Computed values

According to EAM (force field), Ti2TaMo5 (P42/mmc) has a transverse speed of sound in a polycrystal of 3.129 km/s and an elastic Debye temperature of 411.1 K.

At the r2SCAN level, CoAl4Ni2Cu (P4mm) shows a transverse speed of sound in a polycrystal of 3.822 km/s and an elastic Debye temperature of 554.1 K.

At the HSE06 level, Fe9Co2Ni (P4/mmm) shows a transverse speed of sound in a polycrystal of 3.457 km/s and an elastic Debye temperature of 499.1 K.

According to r2SCAN, MnIrP (P-62m) has a transverse speed of sound in a polycrystal of 1.953 km/s and an elastic Debye temperature of 274.5 K.

According to PBEsol, AlGa3N4 (Pmm2) has a transverse speed of sound in a polycrystal of 4.477 km/s and an elastic Debye temperature of 663.5 K.

According to r2SCAN, Y2PbSi (Amm2) (cell parameters taken from Y2SiGe) has a transverse speed of sound in a polycrystal of 2.866 km/s and an elastic Debye temperature of 338.8 K.

At the rigid-ion Morse (force field) level, LiZn2ScO4 (Aem2) (remark: doubtful: it relaxed to a cell whose proportions differ from the given one's by over 8%) shows a transverse speed of sound in a polycrystal of 2.395 km/s and an elastic Debye temperature of 350.4 K.

According to PBEsol, Gd3Co2Zn (P4/mmm) (remark: doubtful) has a transverse speed of sound in a polycrystal of 1.874 km/s and an elastic Debye temperature of 232.1 K.

At the PBEsol level, Ta3Ag (Cmmm) (at 8 gigapascals) shows a transverse speed of sound in a polycrystal of 2.063 km/s and an elastic Debye temperature of 270.5 K.

According to PBEsol, VCr (Imma) has a transverse speed of sound in a polycrystal of 3.331 km/s and an elastic Debye temperature of 487.9 K.

According to HSE06, CrAl3 (I4/mmm) has a transverse speed of sound in a polycrystal of 4.701 km/s and an elastic Debye temperature of 620.1 K.

At the PBEsol level, UNiP2 (P4/nmm) shows a transverse speed of sound in a polycrystal of 2.727 km/s and an elastic Debye temperature of 365.4 K.